Crystal; Symmetry; Theory; Result
ScZn₃GaSe₆ (scandium zinc gallium selenide); R3m; TPSSh; calculated band gap 0.3 eV
CsIrS₂ (cesium iridium sulfide); R3m; r2SCAN; electron band mass 0.50 m_e
Y3AgAu2Cu3In3; Imm2; r2SCAN; mean nearest-neighbour (NN) distance of gold for a coordination number of 8 2.938 Å
Ca₂YMg₃ intermetallic; P4/mmm; PET-MAD-S 1.6 (machine-learned potential); lowest Γ-point phonon frequency excluding acoustic modes (imaginary reported as negative) 84.44 cm^-1